r2SCAN+rVV10 gives F-covered Cu(111) at a coverage of 1.5 F atoms/nm², starting from the clean surface (0.66 nm^2 surface supercell) (remark: from a provisional projection) a mean ICOHP of the intact Cu–Cu back bonds before modification, for surface Cu bonded to 1 F of the added atoms of -0.86 eV and an average back-bond ICOHP to Cu after surface modification (unbroken bonds, surface Cu with 1 added F) of -0.78 eV.